When the Znᵢ defect in wurtzite-derived WZn₃N₄ is calculated with r2SCAN with HSE06 band edges (remark: further charges may be stable), the photoluminescence linewidth at 300 K for recombination of a valence-band hole with the defect in charge state +1 is 0.47 eV.
We ran r2SCAN with HSE06 band edges on O vacancy in pyrochlore Sc2Si2O7 (Fd-3m) (site 48f at 0.43 0.12 0.12) (remark: further charges may be stable) and found that its photoluminescence linewidth at 300 K for recombination of a valence-band hole with the defect in charge state +1 is 0.85 eV.
When the V_Ba defect in Y₂BaSi₂O₇F₂ (#2) is calculated with r2SCAN with HSE06 band edges, the 300 K emission peak width (FWHM) for capture of a CBM electron by the -1 charge state is 0.75 eV.
When Te on Y's site in Y6TeO12 (R-3) is calculated with r2SCAN with HSE06 band edges (remark: further charges may be stable), the 300 K emission peak width (FWHM) for capture of a CBM electron by the +2 charge state is 0.70 eV.
When the Inᵢ defect in In₂C₃N₆ (#167) is calculated with r2SCAN with HSE06 band edges (remark: further charges may be stable), the photoluminescence linewidth at 300 K for recombination of a valence-band hole with the defect in charge state +2 is 0.63 eV.
We ran DFT-HSE06 on the B_N defect in sinoite (disilicon dinitride oxide) (remark: further charges may be stable) and found that its 300 K emission peak width (FWHM) for capture of a CBM electron by the 0 charge state is 0.73 eV.
When the Ti_Al defect in Al₃DyCl₁₂ (#151) (Wyckoff 6c, x = 0.03, y = 0.44, z = 0.27) is calculated with r2SCAN+rVV10 with HSE06 band edges, the 300 K emission peak width (FWHM) for capture of a CBM electron by the +1 charge state is 0.48 eV.
When the Znᵢ defect in BeZn₃Te₄ (#121) is calculated with r2SCAN+rVV10 with HSE06 band edges (remark: further charges may be stable), the photoluminescence linewidth at 300 K for recombination of a valence-band hole with the defect in charge state 0 is 0.31 eV.
When N on O's site in Sr2Sc2(B2O5)(BO3)2 (P-1) (site 1a at 0 0 0) is calculated with r2SCAN with HSE06 band edges (remark: further charges may be stable), the 300 K emission peak width (FWHM) for capture of a CBM electron by the 0 charge state is 0.86 eV.
When the Al_Si defect in pseudowollastonite-type strontium metasilicate (Wyckoff position 8f (0.12, 0.46, 0.25)) is calculated with r2SCAN with HSE06 band edges (remark: further charges may be stable), the 300 K emission peak width (FWHM) for capture of a CBM electron by the 0 charge state is 0.75 eV.
We ran r2SCAN with HSE06 band edges on N on O's site in Mg5CdO6 (C2/m) (site 4i at 0.24 0 0.77) and found that its 300 K emission peak width (FWHM) for capture of a CBM electron by the 0 charge state is 0.67 eV.
We ran r2SCAN+rVV10 with HSE06 band edges on the Al_Mg defect in MgCu₂SiTe₃S (#8) and found that its photoluminescence linewidth at 300 K for recombination of a valence-band hole with the defect in charge state 0 is 0.29 eV.
When In on Ta's site in B-Ta2O5 (C2/c) is calculated with r2SCAN with HSE06 band edges (remark: further charges may be stable), the 300 K emission peak width (FWHM) for capture of a CBM electron by the -1 charge state is 0.74 eV.
We ran r2SCAN with HSE06 band edges on the V_Al defect in aluminium oxide (#33) (on the 4a site, fractional coordinates 0.18, 0.35, 0.2) and found that its 300 K emission peak width (FWHM) for capture of a CBM electron by the -2 charge state is 0.84 eV.
We ran r2SCAN+rVV10 with HSE06 band edges on the Li_Sr defect in Sr₃Te₂S (#139) (on the 2a site, fractional coordinates 0, 0, 0) (remark: further charges may be stable) and found that its 300 K emission peak width (FWHM) for capture of a CBM electron by the 0 charge state is 0.37 eV.
We ran r2SCAN+rVV10 with HSE06 band edges on Sb vacancy in BaMg2Sb2 (P-3m1) (remark: further charges may be stable) and found that its 300 K emission peak width (FWHM) for capture of a CBM electron by the +2 charge state is 0.32 eV.
We ran r2SCAN with HSE06 band edges on Se vacancy in BaCu2Se2 (Pnma) (site 4c at 0.34 0.25 0.46) and found that its 300 K emission peak width (FWHM) for capture of a CBM electron by the +2 charge state is 0.30 eV.
We ran DFT-HSE06 on the Tiᵢ defect in Sn₃TiO₈ (#71) and found that its photoluminescence linewidth at 300 K for recombination of a valence-band hole with the defect in charge state +3 is 0.74 eV.
When the Mg_Cu defect in ordered CuGa₀.₅Al₀.₅O₂ (#164) is calculated with r2SCAN with HSE06 band edges, the photoluminescence linewidth at 300 K for recombination of a valence-band hole with the defect in charge state 0 is 0.36 eV.
When the Li_Cd defect in Cd₃SeS₂ (#43) (Wyckoff 16b, (x, y, z) = (0.01, 0.42, 0.51)) is calculated with r2SCAN+rVV10 with HSE06 band edges (remark: further charges may be stable), the 300 K emission peak width (FWHM) for capture of a CBM electron by the 0 charge state is 0.41 eV.
When the Li_Zn defect in ordered Mg₀.₂₅Zn₀.₇₅O (#31) (Wyckoff 4b, (x, y, z) = (0.25, 0.33, 0.5)) is calculated with r2SCAN with HSE06 band edges (remark: further charges may be stable), the 300 K emission peak width (FWHM) for capture of a CBM electron by the 0 charge state is 0.51 eV.
When the V_Ca defect in ordered Sr₀.₅Ca₀.₅Se (#129) is calculated with r2SCAN+rVV10 with HSE06 band edges, the 300 K emission peak width (FWHM) for capture of a CBM electron by the -1 charge state is 0.43 eV.
When the Cuᵢ defect in chalcopyrite copper gallium telluride is calculated with r2SCAN+rVV10 with HSE06 band edges, the photoluminescence linewidth at 300 K for recombination of a valence-band hole with the defect in charge state 0 is 0.29 eV.
We ran r2SCAN with HSE06 band edges on the Mnᵢ defect in m-hafnium dioxide (remark: further charges may be stable) and found that its 300 K emission peak width (FWHM) for capture of a CBM electron by the +3 charge state is 0.66 eV.